When a Sc dopant on a Si site in α-silicon nitride in P31c (Wyckoff 6c, CN = 4 (N), d_avg = 1.74 Å) is calculated with DD-RSH-CAM (remark: this charge state isn't settled), the nearest-neighbour Sc–N distance, charge state +1 is 2.00 Å, the Δr(Sc) from the lattice site, q = +1 is 1.64 Å, the nearest-neighbour Sc–N distance, charge state -1 is 1.98 Å, the Δr(Sc) from the lattice site, q = -1 is 0.14 Å, the nearest-neighbour Sc–N distance, charge state -3 is 1.98 Å and the Δr(Sc) from the lattice site, q = -3 is 0.15 Å.